Computed values

When an O atom (bonded to 2 In and 1 Ga; 3.98 Å from the defect) at an O vacancy holding two H (charge +2; as one H on metal and a hydroxyl; the missing O was bonded to 2 Ga and 1 Zn; nearest metals Ga at 2.0 Å, Zn at 2.1 Å, Ga at 2.5 Å, Ga at 3.1 Å and In at 3.4 Å) in InGaZnO4 (amorphous) is calculated with r2SCAN meta-GGA (remark: not checked against measurements; a learned potential made the glass; without the cell's charged background, about 0.2 eV higher per unit of positive charge; with the core hole its sign may differ), the initial-state contribution to the O 1s binding energy shift from the average over O atoms in the defect-free film is -0.06 eV and the defect-induced initial-state shift in the O 1s binding energy of the same atom is 0.42 eV. When an O atom (bonded to 1 In and 2 Ga; 2.74 Å from the defect) at interstitial H (charge -1; as H on metal; nearest metals Ga at 1.6 Å, Ga at 2.6 Å, Ga at 3.1 Å, Ga at 3.2 Å and Ga at 3.3 Å) in amorphous In-Ga oxide (In:Ga = 1:5) is calculated with r2SCAN meta-GGA (remark: not checked against measurements; a learned potential made the glass; usually not the lowest form at this charge; without the cell's charged background, about 0.2 eV higher per unit of positive charge; with the core hole its sign may differ), the initial-state contribution to the O 1s binding energy shift from the average over O atoms in the defect-free film is -0.30 eV and the defect-induced initial-state shift in the O 1s binding energy of the same atom is -0.32 eV. When an O atom (bonded to 4 In; to 3 In without the defect; 3.78 Å from the defect) at an O vacancy holding two H (charge 0; as two H on metals; the missing O was bonded to 4 In; nearest metals In at 1.8 Å, In at 2.4 Å, In at 2.5 Å, In at 3.1 Å and In at 3.7 Å) in In2O3 (amorphous) is calculated with r2SCAN meta-GGA (remark: not checked against measurements; a learned potential made the glass; with the core hole its sign may differ), the initial-state contribution to the O 1s binding energy shift from the average over O atoms in the defect-free film is -0.08 eV and the defect-induced initial-state shift in the O 1s binding energy of the same atom is 0.23 eV. We ran r2SCAN meta-GGA on an O atom (bonded to 2 In, 1 Ga and 1 Zn; 3.98 Å from the defect) at interstitial H (charge -1; as H on metal; nearest metals In at 1.9 Å, In at 2.1 Å, In at 3.0 Å, Zn at 3.3 Å and Ga at 3.6 Å) in amorphous oxide with a metal composition of In:Ga:Zn = 4:2:3 (remark: not checked against measurements; a learned potential made the glass; usually not the lowest form at this charge; without the cell's charged background, about 0.2 eV higher per unit of positive charge; with the core hole its sign may differ) and found that its initial-state contribution to the O 1s binding energy shift from the average over O atoms in the defect-free film is 0.34 eV and its defect-induced initial-state shift in the O 1s binding energy of the same atom is 0.05 eV. When an O atom (bonded to 4 In; 2.80 Å from the defect) at an O vacancy holding two H (charge +2; as one H on metal and a hydroxyl; the missing O was bonded to 4 In; nearest metals In at 2.1 Å, In at 2.2 Å, In at 2.3 Å, In at 2.7 Å and In at 3.6 Å) in amorphous oxide with a metal composition of In:Ga:Zn = 4:1:1 is calculated with r2SCAN meta-GGA (remark: not checked against measurements; a learned potential made the glass; includes a lasting rearrangement of the glass; without the cell's charged background, about 0.2 eV higher per unit of positive charge; with the core hole its sign may differ), the initial-state contribution to the O 1s binding energy shift from the average over O atoms in the defect-free film is -0.32 eV and the defect-induced initial-state shift in the O 1s binding energy of the same atom is 0.15 eV. We ran r2SCAN meta-GGA on an O atom (bonded to 2 In and 2 Zn; 3.21 Å from the defect) at interstitial H (charge -1; as H on metal; nearest metals Zn at 1.7 Å, In at 2.0 Å, Ga at 2.7 Å, In at 3.2 Å and In at 3.3 Å) in amorphous oxide with a metal composition of In:Ga:Zn = 2:1:1 (remark: not checked against measurements; a learned potential made the glass; usually not the lowest form at this charge; without the cell's charged background, about 0.2 eV higher per unit of positive charge; with the core hole its sign may differ) and found that its initial-state contribution to the O 1s binding energy shift from the average over O atoms in the defect-free film is 0.54 eV and its defect-induced initial-state shift in the O 1s binding energy of the same atom is -0.05 eV. When an O atom (bonded to 1 In and 3 Zn; 3.16 Å from the defect) at an O vacancy holding one H (charge -1; as H on metal; the missing O was bonded to 1 In and 3 Zn; nearest metals Zn at 1.5 Å, Zn at 1.7 Å, Zn at 1.8 Å, Zn at 2.6 Å and Zn at 2.9 Å) in amorphous indium zinc oxide with an atomic In:Zn ratio of 1:3 is calculated with r2SCAN meta-GGA (remark: not checked against measurements; a learned potential made the glass; metals trap two of the electrons, and in HSE06 such forms are almost never as stable as charge +1; without the cell's charged background, about 0.2 eV higher per unit of positive charge; with the core hole its sign may differ), the initial-state contribution to the O 1s binding energy shift from the average over O atoms in the defect-free film is -0.18 eV and the defect-induced initial-state shift in the O 1s binding energy of the same atom is 0.24 eV. We ran r2SCAN meta-GGA on an O atom (bonded to 1 In and 3 Zn; 2.99 Å from the defect) at interstitial H (charge +1; as a hydroxyl; nearest metals In at 2.5 Å, Zn at 2.5 Å, Zn at 2.5 Å, Zn at 2.7 Å and In at 2.8 Å) in amorphous oxide with a metal composition of In:Ga:Zn = 1:1:4 (remark: not checked against measurements; a learned potential made the glass; includes a lasting rearrangement of the glass; without the cell's charged background, about 0.2 eV higher per unit of positive charge; with the core hole its sign may differ) and found that its initial-state contribution to the O 1s binding energy shift from the average over O atoms in the defect-free film is -0.06 eV and its defect-induced initial-state shift in the O 1s binding energy of the same atom is -0.04 eV. When an O atom (bonded to 3 In and 1 Zn; 3.46 Å from the defect) at interstitial H (charge -1; as H on metal; nearest metals Ga at 1.8 Å, In at 1.8 Å, Zn at 2.9 Å, In at 3.0 Å and In at 3.3 Å) in amorphous oxide with a metal composition of In:Ga:Zn = 3:1:2 is calculated with r2SCAN meta-GGA (remark: not checked against measurements; a learned potential made the glass; usually not the lowest form at this charge; without the cell's charged background, about 0.2 eV higher per unit of positive charge; with the core hole its sign may differ), the initial-state contribution to the O 1s binding energy shift from the average over O atoms in the defect-free film is -0.11 eV and the defect-induced initial-state shift in the O 1s binding energy of the same atom is -0.03 eV. We ran r2SCAN meta-GGA on an O atom (bonded to 1 Ga and 3 Zn; 3.78 Å from the defect) at interstitial H (charge +1; as a hydroxyl; nearest metals Zn at 2.4 Å, Ga at 2.4 Å, Ga at 2.5 Å, Ga at 2.5 Å and Zn at 2.6 Å) in amorphous In-Ga-Zn oxide (In:Ga:Zn = 1:3:6) (remark: not checked against measurements; a learned potential made the glass; includes a lasting rearrangement of the glass; without the cell's charged background, about 0.2 eV higher per unit of positive charge; with the core hole its sign may differ) and found that its initial-state contribution to the O 1s binding energy shift from the average over O atoms in the defect-free film is -0.20 eV and its defect-induced initial-state shift in the O 1s binding energy of the same atom is 0.23 eV. We ran r2SCAN meta-GGA on an O atom (bonded to 3 In and 1 Ga; 2.74 Å from the defect) at an O vacancy holding two H (charge 0; as two H on metals; the missing O was bonded to 3 In and 1 Zn; nearest metals In at 2.1 Å, Zn at 2.3 Å, In at 2.5 Å, In at 2.6 Å and Zn at 3.4 Å) in amorphous In-Ga-Zn oxide (In:Ga:Zn = 1:1:2) (remark: not checked against measurements; a learned potential made the glass; includes a lasting rearrangement of the glass; with the core hole its sign may differ) and found that its initial-state contribution to the O 1s binding energy shift from the average over O atoms in the defect-free film is 0.40 eV and its defect-induced initial-state shift in the O 1s binding energy of the same atom is -0.31 eV. We ran r2SCAN meta-GGA on an O atom (bonded to 2 In and 1 Ga; 3.39 Å from the defect) at interstitial H (charge +1; as a hydroxyl; nearest metals In at 2.5 Å, In at 2.7 Å, In at 2.7 Å, In at 2.9 Å and In at 3.0 Å) in amorphous indium gallium oxide with an atomic In:Ga ratio of 3:1 (remark: not checked against measurements; a learned potential made the glass; includes a lasting rearrangement of the glass; without the cell's charged background, about 0.2 eV higher per unit of positive charge; with the core hole its sign may differ) and found that its initial-state contribution to the O 1s binding energy shift from the average over O atoms in the defect-free film is 0.12 eV and its defect-induced initial-state shift in the O 1s binding energy of the same atom is 0.12 eV. We ran r2SCAN meta-GGA on an O atom (of a hydroxyl; neighbours In at 2.25 Å (which has 6 O), In at 2.25 Å (6 O), In at 2.45 Å (5 O); H at 0.987 Å; 0.99 Å from the defect) at an O vacancy holding two H (charge +2; as one H on metal and a hydroxyl; the missing O was bonded to 3 In; nearest metals In at 2.1 Å, In at 2.1 Å, In at 2.3 Å, In at 3.4 Å and In at 3.6 Å) in amorphous indium zinc oxide with an atomic In:Zn ratio of 5:1 (remark: not checked against measurements; a learned potential made the glass; includes a lasting rearrangement of the glass; without the cell's charged background, about 0.2 eV higher per unit of positive charge; with the core hole its sign may differ) and found that its initial-state contribution to the O 1s binding energy shift from the average over O atoms in the defect-free film is 0.55 eV and its defect-induced initial-state shift in the O 1s binding energy of the same atom is 0.47 eV. When an O atom (bonded to 3 Ga; 3.20 Å from the defect) at interstitial H (charge -1; as a hydroxyl; nearest metals Ga at 2.4 Å, Ga at 2.4 Å, Ga at 2.8 Å, Ga at 3.0 Å and Ga at 3.3 Å) in Ga2O3 (amorphous) is calculated with r2SCAN meta-GGA (remark: not checked against measurements; a learned potential made the glass; metals trap two of the electrons, and in HSE06 such forms are almost never as stable as charge +1; includes a lasting rearrangement of the glass; without the cell's charged background, about 0.2 eV higher per unit of positive charge; with the core hole its sign may differ), the initial-state contribution to the O 1s binding energy shift from the average over O atoms in the defect-free film is -0.28 eV and the defect-induced initial-state shift in the O 1s binding energy of the same atom is -0.21 eV. When an O atom (bonded to 2 In and 1 Ga; 2.86 Å from the defect) at an O vacancy holding two H (charge 0; as two H on metals; the missing O was bonded to 1 In and 2 Ga; nearest metals Ga at 1.9 Å, Ga at 2.0 Å, In at 2.2 Å, In at 3.2 Å and Ga at 3.2 Å) in amorphous In-Ga oxide (In:Ga = 1:1) is calculated with r2SCAN meta-GGA (remark: not checked against measurements; a learned potential made the glass; with the core hole its sign may differ), the initial-state contribution to the O 1s binding energy shift from the average over O atoms in the defect-free film is -0.25 eV and the defect-induced initial-state shift in the O 1s binding energy of the same atom is -0.10 eV. When an O atom (bonded to 3 In and 1 Zn; 2.60 Å from the defect) at interstitial H (charge -1; as H on metal; nearest metals In at 1.9 Å, In at 1.9 Å, In at 2.8 Å, Zn at 3.0 Å and Zn at 3.2 Å) in amorphous In-Ga-Zn oxide (In:Ga:Zn = 5:1:6) is calculated with r2SCAN meta-GGA (remark: not checked against measurements; a learned potential made the glass; usually not the lowest form at this charge; without the cell's charged background, about 0.2 eV higher per unit of positive charge; with the core hole its sign may differ), the initial-state contribution to the O 1s binding energy shift from the average over O atoms in the defect-free film is 0.01 eV and the defect-induced initial-state shift in the O 1s binding energy of the same atom is -0.07 eV.